First-principles data

Crystal & Space group & System & Method & Remark & Result \\
\hline
ordered AlP0.5As0.5 (11-20) surface & #160 & 9.9 Å film & DFT (LDA) & - & surface formation energy 0.97 J/m² \\
Zr2SnPtS8 & #12 & - & r2SCAN+D3(BJ) & - & mean atomic volume 21.9 Å^3/atom \\
MgCd2ZnHg2O6 & #8 & - & PBE+D4 & doubtful: it includes the strain energy of another functional's geometry & E_form -1.11 eV atom⁻¹ \\
Na2Ga2SiGe3O12 & P1 & - & DFT-PBE & doubtful: it includes the strain energy of another functional's geometry & E_mix (ref. NaGaSi2O6 and NaGaGe2O6, both C2/c) 3.877 meV atom⁻¹ \\